Simulation summary

Crystal, Space group, Theory, Result
Sc4Se4S, C2/m, DFT-r2SCAN, enthalpy of formation -1.99 eV per atom
CaMgSi (calcium magnesium silicide), F-43m, DFT-r2SCAN, clamped-ion dielectric permittivity ε(∞) 10.92
K2InAlS4, I-4, DFT-r2SCAN, "effective electron mass mn* in the direction of lowest mass 0.42 m_0; largest principal value of the conduction-band effective mass tensor 0.45 m_0; DOS effective mass of electrons mde 0.41 m_0; energy of the next band above the CBM at the same k-point, relative to the CBM 1.57 eV; minimum interband spacing to the next-higher band over near-edge electron states 1.49 eV; abs(Ec↑ − Ec↓) 0.00 eV"
MgGaF5, C2221, r²SCAN+rVV10, lowest zone-center optical phonon frequency 117 1/cm; frequency of the highest optical mode at the Γ point (LO–TO splitting included) 672 1/cm